Calculated properties

crystal	space group	case	functional	remark	defect formation energy [eV]
BaCa2LaNi	P4/mmm	neutral calcium on the lanthanum site, 30-atom cell, chemical potentials of the pure elements	DFT (LDA)	doubtful: it includes the strain energy of another functional's geometry	0.1
WMo3S6Te2	Pm	neutral hydrogen at an interstitial site, 24-atom cell, chemical potentials of the pure elements	r²SCAN+rVV10	-	1.3
CuGa5Te8	C2	neutral Ga vacancy (site 3 of 4), 42-atom cell, from the pure elements	optB88-vdW	doubtful: it includes the strain energy of another functional's geometry	1.5
Cd3In2GeO8	Cm	neutral cadmium on the indium site (6-fold site), 28-atom cell, chemical potentials of the pure elements	MACE-MPA-0 (machine-learned potential)	-	2.4